formula & space group & case & method & remark & result & measured \\
\hline
tetragonal Ag2 Br4 Pd1 & No. 123 & - & PET-OMat-S (machine-learned potential) & - & minimum optical phonon frequency ω$_{min}$ at the Γ point (imaginary modes negative) -77.11 cm-1 & - \\
rhombohedral Al1 Mg2 Mn3 Se8 & No. 166 & - & MACE-MPA-0 (machine-learned potential) & - & mean atomic volume 23.1 A^3/atom & - \\
tetragonal Cd1 Cu2 O3 & No. 119 & - & MACE-MPA-0 (machine-learned potential) & doubtful: it relaxed to a cell whose proportions differ from the given one's by over 8% & G$_{VRH}$ 21.34 GPa; Young's modulus (Voigt–Reuss–Hill average) 59.41 GPa; C11 192.3 GPa; C12 100.2 GPa; C13 98.96 GPa; C33 79.53 GPa & - \\
hexagonal C2 Fe13 Lu3 & No. 191 & - & PBE & - & net spin moment 1.32 μB per atom & - \\
tetragonal Co2 Fe1 Pd1 & No. 99 & (110)-plane biaxial strain: +3.6%, cell clamped out of plane & EAM (force field) & - & strain energy 33.62 meV per atom; mean in-plane stress σ$_∥$ (positive = tensile) 11.25 GPa & - \\
As2TaNbO8 & Pm & - & optB88-vdW & doubtful: it includes the strain energy of another functional's geometry & heat of formation -2.18 eV/atom & - \\
triclinic Al2 As4 Ga3 In1 P2 & No. 1 & P1 configuration, 43% heteroatomic pairs & HSE06 & - & computed VBM–CBM gap 1.87 eV & - \\
B1 P1 & - & 2D sheet & PBE & - & VBM depth below vacuum 5.13 eV & - \\
germanane (GeH) & No. 164 & - & LDA & - & G$_{VRH}$ 22.12 GPa; Young's modulus (Voigt–Reuss–Hill average) 52.53 GPa; C11 113.6 GPa; C12 32.00 GPa; C13 9.68 GPa & - \\
rhombohedral In1 S1 & No. 160 & - & PET-OMAD-S+D3(BJ) (machine-learned potential) & - & heat of formation -0.59 eV/atom & In1 S1 (Pnnm): formation enthalpy -138.1 kJ/mol (298.15 K) \\
cubic Al4 As3 Sb1 & No. 215 & - & r2SCAN & - & bulk modulus 70 GPa & - \\
monoclinic As2 Ga4 P1 Sb1 & No. 8 & - & PET-OMAD-S (machine-learned potential) & - & Debye characteristic temperature from elastic data 304.7 K & - \\